When the (31-1) surface of Ce2Mo2C3 (space group C2/m) (ending in Mo over Ce2C3) is calculated with r²SCAN, the γ_surf is 1.55 J/m².
When Mn_{Sn} in cubic BaSnO3 is calculated with HSE06, the FWHM at 300 K of the luminescence from hole capture by a centre of charge -1 is 0.63 eV.